DFT results

At the r2SCAN meta-GGA level, a Fe atom occupying a Sn lattice site (next to 6 Te) in trigonal ZrSnS2Te2 [P3m1] (1 in every 8 substituted) (remark: doubtful: it includes the strain energy of another functional's geometry) shows a substitution energy of 0.10 eV. At the GGA-PBEsol level, Ta substituting for Ni (site 1 of 2) in alpha-NiMoO4 [C2/m] (1 in 4) (remark: doubtful) shows a substitution energy of -4.03 eV. At the r2SCAN meta-GGA level, Ge substituting for Al (11-fold site) in Fe5Al8 [I-43m] (1 in 16) shows a substitution energy of 0.92 eV. According to rev-vdW-DF2, a Bi atom occupying a Pb lattice site (site 1 of 3) in triclinic Pb3CdSn2Se6 [P1] (1 in every 6 substituted) (remark: doubtful: it includes the strain energy of another functional's geometry) has a substitution energy of 0.93 eV. According to r2SCAN meta-GGA, a Na atom occupying an Al lattice site in double perovskite Sr2AlNbO6 (1 in every 4 substituted) has a substitution energy of 9.34 eV. At the SG4 level, Mg substituting for Cu in LiLa2CuO2S2 [P-4m2] (1 in 4) shows a substitution energy of 0.46 eV. According to r2SCAN+SOC, a Lu atom occupying a Mo lattice site in γ-MoC [P-6m2] (1 in every 18 substituted) has a substitution energy of 2.29 eV. According to r2SCAN+rVV10, a Pt atom occupying an Ir lattice site (site 1 of 3) in orthorhombic Ca2Ir4InGe3 [C222] (1 in every 12 substituted) has a substitution energy of -0.25 eV. At the r2SCAN+D3(BJ) level, Ga substituting for Ti in 1T-TiTe2 [P-3m1] (1 in 9) shows a substitution energy of 2.48 eV. According to SOGGA11, F substituting for O (4-fold site) in Cu2ZnSiO4 [C2/m] (1 in 16) (remark: doubtful: it includes the strain energy of another functional's geometry) has a substitution energy of 0.70 eV. According to r2SCAN+D3(BJ), a P atom occupying an O lattice site (next to 2 Ca and 2 Sn) in orthorhombic CaSnO3 [Pnma] (1 in every 24 substituted) has a substitution energy of 7.13 eV. At the HSE06 hybrid DFT level, a S atom occupying an O lattice site in monoclinic PNO [Cc] (1 in every 12 substituted) shows a substitution energy of 3.76 eV.